{"compound": "electron-impact ion-pair formation from gas-phase AsH2(SH) giving AsH(SH)⁺ and H⁻", "method": "PBE0-D3(BJ)//ωB97X-D3(BJ)", "remark": "not checked against measurements", "0 K thermochemical limit for the reaction [eV]": 10.30}
{"compound": "gas-phase dissociative electron attachment e⁻ + WO(OMe)2 → WO(OMe) + OCH3⁻", "method": "ωB97M-V//ωB97X-D3(BJ)", "remark": "not checked against measurements", "0 K thermochemical limit for the reaction [eV]": 3.45}
{"compound": "gas-phase dissociative ionization e⁻ + MoCl3(NCMe) → MoCl3⁺ + MeCN + 2 e⁻", "system": "NCMe: acetonitrile", "method": "PBE0-D3(BJ)//ωB97X-D3(BJ)", "remark": "not checked against measurements", "0 K thermochemical limit for the reaction [eV]": 9.79}
{"compound": "the gas-phase dissociative ionization e⁻ + Si(CH2Ph)F3 → Si(CH2Ph)F2⁺ (rearranged) + F + 2 e⁻", "method": "r2SCAN-D4//ωB97X-D3(BJ)", "remark": "not checked against measurements", "0 K thermochemical limit for the reaction [eV]": 13.66}
{"compound": "H⁻ production by DEA to gas-phase WH6 with WH5 as the neutral fragment", "method": "PBE0-D3(BJ)//ωB97X-D3(BJ)", "remark": "not checked against measurements", "0 K thermochemical limit for the reaction [eV]": 2.09}
{"compound": "gas-phase dissociative ionization e⁻ + Hdmae → (CH3)2NCH2CH2⁺ (rearranged) + OH + 2 e⁻", "system": "parent molecule: 2-dimethylaminoethanol", "method": "PBE0-D3(BJ)//ωB97X-D3(BJ)", "0 K thermochemical limit for the reaction [eV]": 8.67}
{"compound": "loss of a neutral Ir atom on electron ionization of gaseous Ir(C2H4) to leave C2H4⁺ and 2 free electrons", "method": "B2GP-PLYP-D3(BJ)//ωB97X-D3(BJ)", "remark": "not checked against measurements; includes a large, rough spin-orbit shift", "0 K thermochemical limit for the reaction [eV]": 12.44}
{"compound": "the gas-phase dissociative ionization e⁻ + W(C2H4)(CO)4 → W(CO)4⁺ + C2H4 + 2 e⁻", "method": "ωB97M-V//ωB97X-D3(BJ)", "remark": "not checked against measurements; far from the other functionals", "0 K thermochemical limit for the reaction [eV]": 9.61}
{"compound": "gas-phase dissociative ionization e⁻ + EtPO3H2 → CH3CHP(O)(OH)2⁺ (rearranged) + H + 2 e⁻", "system": "parent molecule: ethylphosphonic acid", "method": "r2SCAN-D4//ωB97X-D3(BJ)", "remark": "not checked against measurements", "0 K thermochemical limit for the reaction [eV]": 10.55}
{"compound": "gas-phase dissociative electron attachment e⁻ + SiBr(NMe2)3 → Si(NMe2)3⁻ + Br", "method": "B2GP-PLYP-D3(BJ)//ωB97X-D3(BJ)", "remark": "not checked against measurements", "0 K thermochemical limit for the reaction [eV]": 3.43}
{"compound": "loss of a neutral B atom on electron ionization of gaseous B(CO) to leave CO⁺ and 2 free electrons", "method": "r2SCAN-D4//ωB97X-D3(BJ)", "remark": "not checked against measurements", "0 K thermochemical limit for the reaction [eV]": 15.75}
{"compound": "reaction CoH(CO)2(g) + e⁻ → CoH(CO)⁺(g) + CO(g) + 2e⁻", "method": "B2GP-PLYP-D3(BJ)//ωB97X-D3(BJ)", "remark": "not checked against measurements; a ground state's spin is unsure", "0 K thermochemical limit for the reaction [eV]": 9.54}